At the SOGGA level, tetragonal W2MoPt [No. 123] shows a c-axis resistivity–mean free path product of 6.347 10⁻¹⁶ Ω m².
According to DFT (r2SCAN), hexagonal SrPt3Ag2 [No. 191] has a c-axis resistivity–mean free path product of 22.63 10⁻¹⁶ Ω m².
At the DFT (r2SCAN) level, tetragonal CaRuNiSi2 [No. 119] shows a c-axis resistivity–mean free path product of 13.53 10⁻¹⁶ Ω m².
At the DFT (r2SCAN) level, tetragonal MgPtGa3 [No. 107] shows a c-axis resistivity–mean free path product of 21.07 10⁻¹⁶ Ω m².
At the DFT (r2SCAN) level, tetragonal Hf4NiAl [No. 97] shows a c-axis resistivity–mean free path product of 13.27 10⁻¹⁶ Ω m².
According to DFT (r2SCAN), rhombohedral MgTi2C [No. 166] has a c-axis resistivity–mean free path product of 25.38 10⁻¹⁶ Ω m².
According to DFT (r2SCAN), Au2SnInSb [P3m1] has a c-axis resistivity–mean free path product of 9.562 10⁻¹⁶ Ω m².
According to DFT (PBEsol), PdIn [P6/mmm] has a c-axis resistivity–mean free path product of 6.762 10⁻¹⁶ Ω m².
At the DFT (r2SCAN) level, tetragonal Si3C2Ge [No. 119] shows a c-axis resistivity–mean free path product of 127.2 10⁻¹⁶ Ω m².
At the DFT (r2SCAN) level, BaRh2AsP [I4mm] shows a c-axis resistivity–mean free path product of 18.29 10⁻¹⁶ Ω m².
According to DFT (r2SCAN), trigonal MgAl2Si2 [No. 164] has a c-axis resistivity–mean free path product of 59.50 10⁻¹⁶ Ω m².
According to DFT (PBEsol), ZrVB4 [P6/mmm] has a c-axis resistivity–mean free path product of 11.61 10⁻¹⁶ Ω m².
According to DFT (r2SCAN), rhombohedral Ca2AuZn3 [No. 166] has a c-axis resistivity–mean free path product of 12.69 10⁻¹⁶ Ω m².
According to DFT (r2SCAN), tetragonal Ti4AuZn [No. 123] (with the lattice vectors of Ti4NiZn) has a c-axis resistivity–mean free path product of 21.14 10⁻¹⁶ Ω m².
At the DFT (r2SCAN) level, MgHf2Pd3 [P4/mmm] shows a c-axis resistivity–mean free path product of 16.65 10⁻¹⁶ Ω m².
At the DFT (r2SCAN) level, tetragonal AuPd [No. 141] (with the lattice vectors of PtPd) shows a c-axis resistivity–mean free path product of 15.31 10⁻¹⁶ Ω m².